DFT results

SrIBr (P4/nmm)
functional: PET-OMat-S (machine-learned potential)
V/N: 39.2 Å³/atom

tetragonal BaSrZr₂O₆ (P4/mmm), +0.8% strain applied along the [001] axis
functional: MACE-MPA-0+D3(BJ) (machine-learned potential)
V/N: 14.9 Å³/atom

trigonal TiW₂MoS₈ (P3m1), +3% strain applied along the [112̄0] axis
functional: PBE+D3(BJ)
average Poisson strain: -0.587 %

orthorhombic SnGeSi₂O₈ (Cmm2), under biaxial strain of +0.8% in the (100) plane
functional: GGA-PBEsol
V/N: 9.4 Å³/atom

monoclinic TiSiC₂ (Cm), Pm ordering, 50% unlike pairs
functional: rVV10
remark: doubtful: it includes the strain energy of another functional's geometry
total energy with respect to the R3m-ordered phase: -0.027 meV per atom

hexagonal FeTaS₄ (P6̄m2), under biaxial strain of +1.5% in the (0001) plane
functional: WC
density of states within about 0.2 eV of the Fermi energy: 0.662 states/eV per atom
spin polarization near E_F: -17.52 %
maximum local spin moment: 1.541 Bohr magnetons

trigonal CdZn₂SSe₂ (P3m1), under an applied pressure of 1 GPa
functional: HSE06@PBE
computed minimum vertical band gap: 2.280 eV

orthorhombic Nb₂WMoS₈ (Pmm2), +2% strain applied along the [100] axis
functional: PBE+D3(BJ)
maximum distance from S to its first-shell neighbors: 2.461 Å
average Poisson strain: -0.352 %

rhombohedral Li₂OsFeN₆ (R3̄)
functional: optB86b-vdW
net magnetization: 0.00 μB/atom

tetragonal Fe₂Si₃ (P4̄c2)
functional: GGA-PBEsol
remark: doubtful: the gap is so narrow that the bands may be inverted
electron band mass: 2.02 m_e

trigonal CdZnSeTe (P3m1)
functional: PBE0
computed band-gap energy: 1.19 eV

monoclinic In₂Al₂As₃P (Pm)
functional: GGA-PBEsol
transverse acoustic velocity v_T in polycrystalline form: 2.731 km s⁻¹
θ_D^el: 311.6 K

monoclinic copper(I) chromite (C2/m), +1% biaxial (001) strain at constant perpendicular cell length
functional: GGA-PBEsol
electron band mass: 0.87 m_e

orthorhombic CoFe (Cmmm)
functional: r2SCAN+rVV10
net magnetization: 2.30 μB/atom
experiment: CoFe (Pm-3m): saturation moment per atom = 2.42 μB (ordered alloy)

AlIn (P4/mmm), +4.5% uniaxial strain along [001]
functional: GGA-PBE
frequency of the lowest Γ-point optical mode (negative values denote imaginary frequencies): 84.66 cm⁻¹

trigonal Cu₂ScGaO₄ (P3̄m1)
functional: GGA-PBE
C33: 395.4 GPa
C44: 24.10 GPa
Poisson's ratio (Voigt–Reuss–Hill average): 0.342
longitudinal sound speed in the polycrystalline material: 6.274 km s⁻¹
transverse acoustic velocity v_T in polycrystalline form: 3.072 km s⁻¹
θ_D^el: 445.0 K